1. Sc2TaNbN4O2 in Amm2: revPBE (remark: doubtful: it includes the strain energy of another functional's geometry) alloy formation enthalpy from the Cmmm parent compounds ScNbN2O and ScTaN2O 0.413 meV per atom